Computed values

The reaction [C5H9N2]* + RuO4 → [C5H9N2]O2RuO2* at a full inhibitor layer of 1,3-dimethylimidazol-2-ylidene (bound by IMe + H* → C5H9N2*; 0.7 per nm²) on methylated a-SiO2 slab modeling SiOCH, bearing 2.8 Si-CH3 groups and 1.4 OH groups per nm² (1.45 nm² cell, gas at 10 Pa) was studied in transition-state theory on optB88-vdW//r2SCAN+rVV10 (remark: not checked against measurements; an unconfirmed saddle; one patch of a glass that a learned potential made; the slab may have a lower form; with estimated vibrations), where its Arrhenius activation energy for reaction from the adsorbed state (250 °C) equals 0.69 eV, its log k (base 10, k in s⁻¹) for the surface reaction from the adsorbed state at 250 °C equals 5.3 and its log10 of forward reaction events per site per second at 250 °C, disregarding the reverse reaction equals -1.9.